{"formula": "3-layer stack of BN in Ab Bc Ab stacking", "case": "stacking listed bottom to top, anions in uppercase", "xc": "rev-vdW-DF2", "remark": "not checked against measurements", "out-of-plane distance between the interfacial atomic planes of layers 1 and 2 from the bottom [angstrom]": 3.273, "out-of-plane distance between the interfacial atomic planes of layers 2 and 3 from the bottom [angstrom]": 3.273}